Computed values

| Compound | Space group | System | Functional | Remark | Result |
|---|---|---|---|---|---|
| triclinic Cu<sub>16</sub>MnMo<sub>7</sub>O<sub>32</sub> | P1 | - | DFT-HSE06 | - | computed band gap 0.46 eV |
| orthorhombic LiRhPb<sub>2</sub> | Cmcm | - | DFT-r2SCAN | - | atomic volume 21.7 Å³/atom |
| rhombohedral AgSbP<sub>2</sub>Te<sub>6</sub> | R-3 | - | DD-r²SCANH with spin-orbit coupling | - | computed band gap 0.99 eV |
| Li3Sb17S27 | P1 | neutral S vacancy | r²SCAN+rVV10 | - | change in net spin moment caused by a single vacancy 0.00 μ_B |
| orthorhombic Ni<sub>2</sub>HfGe | Cmcm | - | DFT-r2SCAN | - | formation enthalpy -0.58 eV per atom |
| Zr3Pd4Bi4 | I-42m | - | DFT-r2SCAN | - | atomic volume 24.3 Å³/atom |
| SrPdCd4 | Cmcm | (010) surface | DFT-r2SCAN | - | surface energy γ 0.62 J/m^2 |
| V2Rh5Si | Pbam | - | DFT-r2SCAN | - | atomic volume 13.3 Å³/atom |
| tetragonal Ag<sub>2</sub>MgSiS<sub>4</sub> | I-42m | - | DFT-r2SCAN | - | density 3.80 g/cm^3; energy relative to competing phases 29 meV per atom; E<sub>coh</sub> 3.75 eV per atom |
| (112)-oriented tetragonal In<sub>2</sub>AsP surface | P-4m2 | - | r²SCAN+rVV10 | - | surface energy γ 0.76 J/m^2 |
| TiNbBe4 | F-43m | - | DFT-r2SCAN | - | density 4.32 g/cm^3; energy relative to competing phases 31 meV per atom; E<sub>coh</sub> 4.60 eV per atom; DOS at the Fermi level 0.24 per eV per atom |
| orthorhombic AgCdVO<sub>4</sub> | Pnma | - | DFT-r2SCAN | - | modulus of rigidity 32 GPa; E-modulus 86 GPa |
| Ba4ZnO | Cmcm | (100) surface | PET-MAD, on structures that it relaxed and DFT didn't | on (100), next to Ba and Zn | machine-learned force field (MLFF) energy of side-by-side H<sub>2</sub> dissociation products at MLFF-optimized geometries -1.27 eV |
| Au9Zn4 | I4/m | - | DFT-r2SCAN | - | formation enthalpy -0.16 eV per atom |
| tetragonal LuAgSb<sub>2</sub> | P4/nmm | - | DFT-r2SCAN | - | modulus of rigidity 30 GPa; E-modulus 79 GPa |
| monoclinic Cu<sub>2</sub>GeTe<sub>2</sub>S | Cc | - | r²SCAN+rVV10 | - | density 5.76 g/cm^3; energy relative to competing phases 69 meV per atom; E<sub>coh</sub> 3.55 eV per atom |